{"compound": "amorphous phase of InGaZnO4 (270 K/ps quench)", "system": "Zn atom (bonded to 4 O; 3.33 Å from the defect) at interstitial H (charge +1; as a hydroxyl; nearest metals In at 2.4 Å, In at 2.6 Å, Zn at 2.8 Å, Zn at 2.8 Å and Ga at 2.8 Å)", "method": "r2SCAN meta-GGA", "remark": "such values missed their lab check; a learned potential made the glass; the sign means little, as η is near 1", "quadrupole coupling C_Q of ⁶⁷Zn [MHz]": -23.7, "field-gradient asymmetry η": 0.97}
{"compound": "otherwise hydrogen-terminated Si(110) surface", "system": "band of the bend of SiH bonded to two Cl and Si (the higher in wavenumber of 2 such; one mode per cell) at the reacting site after the step SiH2Cl2(g) → SiHCl2* + H* (at two bonded surface atoms (bare Si and bare Si)), 1.3 nm² supercell", "method": "DFT (PBEsol)", "remark": "not checked against measurements; the product may have lower forms", "infrared intensity (per cell, field normal to the surface) [km/mol]": 0.1}
{"compound": "TiCl4 adsorption complex on hydroxylated α-Al2O3(0001) (5.1 terminal OH/nm², 5.1 bridging OH/nm²)", "system": "adsorbed as the whole molecule, 0.73 per square nanometre", "method": "r²SCAN+rVV10", "net Bader charge on the adsorbate [e]": -0.18, "vacuum level shift on adsorption [eV]": 0.21}
{"compound": "free-standing (100) film of 3 cation layers cut from body-centred tetragonal (P42/mnm) GaN", "system": "indices based on a 5.5 × 5.5 × 3.2 Å unit cell, bare surfaces", "method": "r²SCAN+rVV10", "remark": "this method missed its lab check", "change from the bulk in the spacing between cation layers 1 and 2 (counted from the surface, mean of both faces) [%]": -5.3}
{"compound": "the gas-phase ligand exchange MoF6 + BH3 → MoHF5 + BH2F", "method": "r²SCAN-D4//ωB97X-D3(BJ)", "remark": "not checked against measurements", "activation enthalpy at 298 K (from separated reactants, singlet path) [kJ/mol]": 15.3}
{"compound": "CH3NH2 adsorbed on Si-terminated IrSi(011) (axes b < a < c)", "method": "optB88-vdW//rev-vdW-DF2", "remark": "the same calculation in rev-vdW-DF2 missed its lab check", "adsorption energy (negative if bound) [eV]": -1.53, "formation energy (against CH4(g), NH3(g) and H2(g)) [eV]": -0.50}
{"compound": "amorphous ternary oxide containing indium and zinc in a mole ratio of 5 to 1", "system": "In atom (bonded to 6 O; 3.35 Å from the defect) at an O vacancy holding one H (charge +1; as H on metal; the missing O was bonded to 4 In; nearest metals In at 2.2 Å, In at 2.3 Å, In at 2.5 Å, In at 2.7 Å and Zn at 2.9 Å)", "method": "HSE06 on r²SCAN geometries", "remark": "such values missed their lab check, which had only other elements; a learned potential made the glass", "quadrupole coupling C_Q of ¹¹⁵In [MHz]": 185}
{"compound": "OH-terminated amorphous Ta2O5 (4.7 OH nm⁻²)", "system": "tricarbonyl(trimethylenemethane)ruthenium adsorbed on a full inhibitor layer of acetylacetone (enol) (bound by Hacac + OH* → C5H7O2* + H2O; 3.1 per nm²), 1.27 nm² surface unit cell", "method": "transition-state theory on rev-vdW-DF2//r²SCAN+rVV10", "remark": "not checked against measurements; one patch of a glass that a learned potential made; the slab has a lower form; with estimated vibrations", "Arrhenius activation energy of molecular desorption (250 °C) [eV]": 0.52, "log10 of the rate constant of molecular desorption in s⁻¹ (150 °C)": 11.4, "log10 of the rate constant of molecular desorption in s⁻¹ (250 °C)": 12.6}
{"compound": "aqueous conversion of [Ga(C3H6NO2)(H2O)4]²⁺ (octahedral, singlet, ligand bound by 1 amine N and 1 carboxyl O) to [Ga(C3H7NO2)(OH)(H2O)4]²⁺ (octahedral, singlet, ligand bound by 1 carboxyl O, protonated at amine N)", "system": "balanced by liquid water; ligand, in any protonation state: L-alaninate", "method": "r²SCAN-D4/SMD//B3LYP-D4 with no outer waters", "remark": "not checked against measurements", "standard Gibbs energy change at 25 °C [kJ/mol]": -4.6}
{"compound": "Al(EtCp)I adsorbed on Al/Co-terminated CoAl(110)", "method": "rev-vdW-DF2", "net Bader charge on the adsorbate [e]": -0.39, "work function change on adsorption (one adsorbate per 0.91 nm²) [eV]": -0.36, "highest harmonic wavenumber of the adsorbate [cm-1]": 3037}
{"compound": "amorphous 1:4:1 indium-gallium-zinc oxide", "system": "O vacancy (charge +1; the missing O was bonded to 3 Ga; nearest metals Ga at 1.7 Å, Ga at 2.1 Å, Ga at 2.4 Å, Ga at 3.4 Å and In at 3.6 Å)", "method": "r2SCAN meta-GGA", "remark": "not checked against measurements; a learned potential made the glass; this form is never the stable one in HSE06", "standard deviation of the whole ESR pattern from In, Ga and H hyperfine splittings [mT]": 54.5, "standard deviation of the whole ESR pattern from In, Ga and H hyperfine splittings (without the nucleus that adds most) [mT]": 35.5, "participation ratio of the spin (as a share of a cell of about 170 atoms)": 0.047}
{"compound": "Ta", "space_group": "Im-3m", "system": "unsupported (100) film with a thickness of 2.98 nm, made, 18 ML, T = 300 K, I ∥ [001], atomic-sphere projection", "method": "r2SCAN meta-GGA", "share of the ballistic conductance carried by surface states (over 75% of their weight within 5 Å of the surface) [%]": 2}
{"compound": "polar orthorhombic (Pca21) HfO2 with Sc on 12.5% of the cation sites and F on 6.25% of the anion sites", "system": "stress-free, one quasi-random Hf28Sc4O60F4 cell, lowest unconstrained path found for polarization reversal in 32 formula units", "method": "HSE06 on r²SCAN+rVV10 geometries", "calculated band gap (at the transition state) [eV]": 6.19}
{"compound": "Ga0.75Sc0.25N, layered hexagonal, buckling suppressed by constraint, Lu dopant on 4.17% of cation sites", "system": "zero external stress, random alloy modelled by one Ga34Sc12Lu2N48 SQS", "method": "DFT-LDA", "remark": "not checked against measurements", "lattice constant a [Å]": 3.412, "lattice constant c [Å]": 4.525}
{"compound": "m-ZrO2 (011) slab in vacuum (P21/c, 8 cation layers)", "system": "with 3 adsorbed HCl per face in a 38 Å² surface unit cell", "method": "r²SCAN+rVV10", "remark": "not checked against measurements", "mean bond length of Cl bound to 1 cation (at the surface) [Å]": 2.52, "mean Bader charge of Cl bound to 1 cation (at the surface) [e]": -0.67, "mean bond length of Cl bound to 2 cations (at the surface) [Å]": 2.54, "mean Bader charge of Cl bound to 2 cations (at the surface) [e]": -0.66, "mean bond length of O bound to 3 cations (at the surface) [Å]": 2.10, "mean Bader charge of O bound to 3 cations (at the surface) [e]": -1.30}
{"compound": "gas-phase reaction Hf(CH3O)(MeCp)2(CH3) + Si(NH2)4 → Hf(NHSi(NH2)3)(MeCp)2(CH3) + CH3OH", "system": "second reactant: a molecular model of an amino group; surface modeled: silicon nitride", "method": "PBE0-D3(BJ)//ωB97X-D3(BJ)", "remark": "not checked against measurements", "activation enthalpy at 298 K (from separated reactants, singlet path) [kJ/mol]": 52.9}
{"compound": "gaseous CFBr2I", "system": "name: dibromofluoroiodomethane", "method": "r²SCAN-D4//ωB97X-D3(BJ)", "adiabatic ionization energy [eV]": 9.44}
{"compound": "gaseous Ru(acac)(cod)", "system": "name: (acetylacetonato)(1,5-cyclooctadiene)ruthenium", "method": "binary-encounter-Bethe (BEB) theory on Hartree-Fock orbitals with an ωB97M-V threshold", "remark": "not checked against measurements; Hartree-Fock's electronic state may differ from DFT's", "total electron-impact ionization cross section at 8 eV [Å²]": 0.153, "total electron-impact ionization cross section at 10 eV [Å²]": 0.666, "total electron-impact ionization cross section at 12 eV [Å²]": 2.21, "total electron-impact ionization cross section at 15 eV [Å²]": 5.58, "total electron-impact ionization cross section at 20 eV [Å²]": 13.3, "total electron-impact ionization cross section at 30 eV [Å²]": 25.4}
{"compound": "vacant O site near the boundary between non-crystalline HfO2 and non-crystalline In2O3", "system": "0.7 Å into the amorphous HfO2 from interface 2, total charge 0, reaction: the O vacancy + H2 → 2 H on its cations", "method": "HISS", "remark": "one path at one site in one model; the H2 is bound to the site; may include a change elsewhere in the stack; not checked against measurements", "energy of the transition state relative to the neutral site alone and H2 in the gas [eV]": 0.69, "energy of the final state relative to the neutral site alone and H2 in the gas [eV]": -0.62}
{"compound": "bare Cu2O(111)", "system": "ordered monolayer of the sulfonic acid C18H38O3S (R-SO3H → RSO3* + H*, R = octadecyl, H* on a surface anion)", "method": "r²SCAN+rVV10 on rev-vdW-DF2 geometries", "remark": "this kind of calculation missed its lab check; a non-stoichiometric surface may be more stable; at one density or more, not every molecule is bonded to the surface; at one density or more, protons moved, so the layer isn't quite the equation's product; at one density or more, includes a rearrangement of the surface", "packing density with the lowest energy per molecule (out of 3.23 and 4.84) [molecules/nm²]": 3.23}
{"compound": "the gas-phase ligand exchange HfF4 + TiCl4 → HfClF3 + TiCl3F", "method": "ωB97X-D3(BJ)", "reaction entropy at 298 K and 1 bar [J/(mol K)]": 23.6, "zero-point contribution to the reaction enthalpy [kJ/mol]": 0.5}
{"compound": "amorphous In-Ga-Zn oxide (In:Ga:Zn = 1:3:6)", "system": "O vacancy holding one H (charge 0; as H on metal; the missing O was bonded to 1 Ga and 3 Zn; nearest metals Ga at 1.8 Å, Zn at 1.9 Å, Zn at 2.4 Å, Zn at 2.7 Å and Ga at 2.9 Å)", "method": "r2SCAN meta-GGA", "remark": "not checked against measurements; a learned potential made the glass; it may ionize in a larger cell; this form is never the stable one in HSE06", "standard deviation of the whole ESR pattern from In, Ga and H hyperfine splittings [mT]": 66.3, "standard deviation of the whole ESR pattern from In, Ga and H hyperfine splittings (without the nucleus that adds most) [mT]": 40.7, "participation ratio of the spin (as a share of a cell of about 150 atoms)": 0.063}
{"compound": "clean RuAl(110) surface", "system": "O atom (in Cl3MoO; bonded to Mo, and to Al of the surface) of reacted MoOCl4 (split into Cl3MoO (on Al and Ru) and Cl (on Al and Ru)), coverage 1.00 × 10¹⁴ cm⁻²", "method": "r²SCAN ΔSCF on r²SCAN+rVV10 geometries", "remark": "its lab check passed, but had no case like this; other products may be lower", "core-level O 1s binding energy (from the Fermi level, calibrated to one measured line) [eV]": 529.97}
{"compound": "cleavage of the WF2–F bond in gas-phase WF3", "method": "CCSD(T)//ωB97X-D3(BJ)", "remark": "not checked against measurements; a ground state's spin is unsure", "bond dissociation energy at 0 K [eV]": 5.21}